Simulation summary

- Sn2Ga3Ir6B2 (space group P-62m, no. 189), 119Sn Mössbauer spectrum: r2SCAN meta-GGA isomeric shift of Sn referred to CaSnO3 or SnO2 1.55 mm/s, ΔEQ(Sn) -0.76 mm/s, Vzz(Sn) 9.12 ×10²¹ V/m², quadrupole asymmetry parameter for tin 0.00
- η-AuSn4 (space group Ccce), 119Sn Mössbauer spectrum: r2SCAN meta-GGA isomeric shift of Sn referred to CaSnO3 or SnO2 2.65 mm/s, ΔEQ(Sn) -0.37 mm/s, Vzz(Sn) 4.00 ×10²¹ V/m², quadrupole asymmetry parameter for tin 0.80
- SnAl4O7 (space group Pmn21, no. 31), 119Sn Mössbauer spectrum: r2SCAN meta-GGA isomeric shift of Sn referred to CaSnO3 or SnO2 3.43 mm/s, ΔEQ(Sn) 1.60 mm/s, Vzz(Sn) -19.3 ×10²¹ V/m², quadrupole asymmetry parameter for tin 0.01
- Sc6NiSn2 (space group P-62m), 119Sn Mössbauer spectrum: r2SCAN meta-GGA isomeric shift of Sn referred to CaSnO3 or SnO2 1.81 mm/s, ΔEQ(Sn) -1.35 mm/s, Vzz(Sn) 16.3 ×10²¹ V/m², quadrupole asymmetry parameter for tin 0.00
- Mg4In4Sn (space group I4/mmm), 119Sn Mössbauer spectrum: r2SCAN meta-GGA isomeric shift of Sn referred to CaSnO3 or SnO2 2.45 mm/s, ΔEQ(Sn) 0.91 mm/s, Vzz(Sn) -11.0 ×10²¹ V/m², quadrupole asymmetry parameter for tin 0.00
- SnCsBrF2 (space group Cm, no. 8), 119Sn Mössbauer spectrum: r²SCAN+rVV10 isomeric shift of Sn referred to CaSnO3 or SnO2 3.48 mm/s, ΔEQ(Sn) 1.98 mm/s, Vzz(Sn) -23.4 ×10²¹ V/m², quadrupole asymmetry parameter for tin 0.36
- SnAlLa2 (space group P21/m, no. 11), 119Sn Mössbauer spectrum: r2SCAN meta-GGA isomeric shift of Sn referred to CaSnO3 or SnO2 1.83 mm/s, ΔEQ(Sn) 0.60 mm/s, Vzz(Sn) -6.38 ×10²¹ V/m², quadrupole asymmetry parameter for tin 0.96
- MgGa6Sn (space group Amm2), 119Sn Mössbauer spectrum: r2SCAN meta-GGA isomeric shift of Sn referred to CaSnO3 or SnO2 2.54 mm/s, ΔEQ(Sn) 0.59 mm/s, Vzz(Sn) -7.02 ×10²¹ V/m², quadrupole asymmetry parameter for tin 0.33
- K3Ce3SnSe8 (space group R-3m), 119Sn Mössbauer spectrum: r²SCAN+rVV10 isomeric shift of Sn referred to CaSnO3 or SnO2 2.06 mm/s, ΔEQ(Sn) 0.13 mm/s, Vzz(Sn) -1.53 ×10²¹ V/m², quadrupole asymmetry parameter for tin 0.00
- AgScSnTe3 (space group Cmcm), 119Sn Mössbauer spectrum: r²SCAN+rVV10 isomeric shift of Sn referred to CaSnO3 or SnO2 3.71 mm/s, ΔEQ(Sn) 0.36 mm/s, Vzz(Sn) -4.24 ×10²¹ V/m², quadrupole asymmetry parameter for tin 0.27
- SnAuS2 (space group R-3m, no. 166), 119Sn Mössbauer spectrum: r²SCAN+rVV10 isomeric shift of Sn referred to CaSnO3 or SnO2 2.83 mm/s, ΔEQ(Sn) -0.16 mm/s, Vzz(Sn) 1.93 ×10²¹ V/m², quadrupole asymmetry parameter for tin 0.00
- SnIn4CaSe8 (space group R3m, no. 160), 119Sn Mössbauer spectrum: r²SCAN+rVV10 isomeric shift of Sn referred to CaSnO3 or SnO2 3.64 mm/s, ΔEQ(Sn) 0.26 mm/s, Vzz(Sn) -3.19 ×10²¹ V/m², quadrupole asymmetry parameter for tin 0.00